DFT results

Task: estimate the PBEsol result for CoMoSe4 (P2/c, monoclinic).
Answer: lowest zone-center optical phonon frequency (negative if imaginary) 96.81 cm⁻¹

Task: estimate the WC result for Ba3InO (Pm-3m, cubic).
Answer: lowest zone-center optical phonon frequency (negative if imaginary) 41.96 cm⁻¹

Q: What does PBEsol give for AsB2P (P3m1, trigonal) (-1.2% isotropic strain within the (0001) plane)?
A: The lowest zone-center optical phonon frequency (negative if imaginary) is 170.1 cm⁻¹, the ⟨ε∞⟩ is 9.491, the direction-averaged n(0) is 3.081 and the double refraction (ne − no) is 0.137.

Q: What does SevenNet-l3i5 (machine-learned potential) give for TiAlTa2O8 (I-4)?
A: The lowest zone-center optical phonon frequency (negative if imaginary) is 78.70 cm⁻¹.

Task: estimate the HSE06 result for AgAuCuSn2 (P3m1, trigonal).
Answer: lowest zone-center optical phonon frequency (negative if imaginary) 25.30 cm⁻¹

Task: estimate the SevenNet-l3i5 (machine-learned potential) result for Ni7SnAl4 (P-3m1).
Answer: lowest zone-center optical phonon frequency (negative if imaginary) 65.14 cm⁻¹

Task: estimate the r2SCAN+D3(BJ) result for CO2 (Pnma) (at 2 GPa).
Answer: lowest zone-center optical phonon frequency (negative if imaginary) 58.03 cm⁻¹

Task: estimate the r²SCAN result for AlCu3Ti2 (Cmmm, orthorhombic).
Answer: lowest zone-center optical phonon frequency (negative if imaginary) 33.91 cm⁻¹

Task: estimate the PBEsol result for Hf3Pd (Pm-3n, cubic).
Answer: lowest zone-center optical phonon frequency (negative if imaginary) 75.63 cm⁻¹

Q: What does PBEsol give for Co8TiW3 (P-4m2, tetragonal)?
A: The lowest zone-center optical phonon frequency (negative if imaginary) is -69.40 cm⁻¹.

Task: estimate the SevenNet-0 (machine-learned potential) result for CaGd3Se4 (Cmmm, orthorhombic) (remark: not the ground state).
Answer: lowest zone-center optical phonon frequency (negative if imaginary) 40.52 cm⁻¹

Task: estimate the SevenNet-l3i5 (machine-learned potential) result for BaFeGeO6 (P312).
Answer: lowest zone-center optical phonon frequency (negative if imaginary) 85.46 cm⁻¹

Q: What does PBEsol give for GeSSr3 (Pm-3m, cubic)?
A: The lowest zone-center optical phonon frequency (negative if imaginary) is -46.68 cm⁻¹.

Q: What does HSE06 give for CaCdGa3 (I-4m2, tetragonal)?
A: The lowest zone-center optical phonon frequency (negative if imaginary) is 61.08 cm⁻¹.

Q: What does r²SCAN give for TiFe2Sn (P4/mmm)?
A: The lowest zone-center optical phonon frequency (negative if imaginary) is 157.1 cm⁻¹.

Task: estimate the PBEsol result for Pb2SrTe3 (P-3m1, trigonal).
Answer: lowest zone-center optical phonon frequency (negative if imaginary) 45.53 cm⁻¹, optical absorption threshold at 10 per micron 1.804 eV, reflectance at 589 nm 51.14 %, refractive index n (λ = 589 nm) 5.692, k (589 nm) 1.347 and refractive index n (λ = 193 nm) 1.154

Q: What does MACE-MPA-0 (machine-learned potential) give for K4NiPdS4 (C2/m, monoclinic)?
A: The lowest zone-center optical phonon frequency (negative if imaginary) is 74.21 cm⁻¹.

Task: estimate the PET-MAD-S 1.6 (machine-learned potential) result for Au6Ba2In (Fm-3m, cubic).
Answer: lowest zone-center optical phonon frequency (negative if imaginary) 46.63 cm⁻¹

Q: What does PBEsol give for ZrPdGe (P-6m2)?
A: The lowest zone-center optical phonon frequency (negative if imaginary) is 99.50 cm⁻¹.

Task: estimate the MACE-MPA-0 (machine-learned potential) result for LaPd2Zn2 (I4/mmm, tetragonal).
Answer: lowest zone-center optical phonon frequency (negative if imaginary) 67.60 cm⁻¹

Q: What does r²SCAN give for 4H-GeC (P63mc) (-3% uniaxial strain along [0001])?
A: The lowest zone-center optical phonon frequency (negative if imaginary) is 122.6 cm⁻¹, the ⟨ε∞⟩ is 7.459, the direction-averaged n(0) is 2.731 and the double refraction (ne − no) is -0.038.

Q: What does MACE-MPA-0 (machine-learned potential) give for BrCsGeO6 (P312, trigonal)?
A: The lowest zone-center optical phonon frequency (negative if imaginary) is 40.09 cm⁻¹.

Q: What does PBEsol give for Hf2MnSn2Zr4 (Amm2, orthorhombic)?
A: The lowest zone-center optical phonon frequency (negative if imaginary) is 53.58 cm⁻¹.

Task: estimate the PBEsol result for CN3NbZr3 (P4/mmm, tetragonal).
Answer: lowest zone-center optical phonon frequency (negative if imaginary) 175.3 cm⁻¹

Q: What does MACE-MPA-0 (machine-learned potential) give for NPtV3 (Pm-3m, cubic)?
A: The lowest zone-center optical phonon frequency (negative if imaginary) is 103.1 cm⁻¹.

Task: estimate the PET-OMat-S+D3(BJ) (machine-learned potential) result for C8H6Se2 (P2_1/c, monoclinic) (at 6 gigapascals).
Answer: lowest zone-center optical phonon frequency (negative if imaginary) 62.60 cm⁻¹

Task: estimate the PET-MAD-S 1.6 (machine-learned potential) result for MgNa2Se4Sn (I-4, tetragonal).
Answer: lowest zone-center optical phonon frequency (negative if imaginary) 54.00 cm⁻¹

Task: estimate the MACE-MPA-0 (machine-learned potential) result for Ag2Cu3Rh (P3m1, trigonal).
Answer: lowest zone-center optical phonon frequency (negative if imaginary) 42.39 cm⁻¹

Task: estimate the SevenNet-l3i5 (machine-learned potential) result for AsInO3 (Pnma).
Answer: lowest zone-center optical phonon frequency (negative if imaginary) 75.12 cm⁻¹

Task: estimate the PBEsol result for KP3O8 (C2/m).
Answer: lowest zone-center optical phonon frequency (negative if imaginary) -38.68 cm⁻¹, ⟨ε∞⟩ 2.660, optical absorption threshold at 10 per micron 6.588 eV, reflectance at 589 nm 6.791 %, refractive index n (λ = 589 nm) 1.705 and k (589 nm) 0.000

Q: What does PET-OMAD-S (machine-learned potential) give for Cu2Ga4AsPSe4 (C222)?
A: The lowest zone-center optical phonon frequency (negative if imaginary) is 60.00 cm⁻¹.

Q: What does MACE-MPA-0 (machine-learned potential) give for CoFe14Pt (I4/mmm, tetragonal)?
A: The lowest zone-center optical phonon frequency (negative if imaginary) is 114.0 cm⁻¹.